- Be2Ga2O5(301) (Ima2, No. 46): DFT-PBEsol surface energy 1.00 J/m²
- Na2AgSb2 (C2/m), (20-1) surface: r2SCAN+rVV10 surface energy 0.51 J/m²